Simulation summary

compound; space group; system; method; remark; result
tetragonal TiNb2Sn; #131; neutral Sn on the Nb site, 32 atoms/cell; HSE06; doubtful: the average over energy may be far from the value at the Fermi level itself, and can even change the other way; density of states within about 0.4 eV of the Fermi level 0.783 states/eV per atom
rhombohedral MgHfN2; #166; -; HSE06; doubtful: it includes the strain energy of another functional's geometry; formation energy -1.62 eV per atom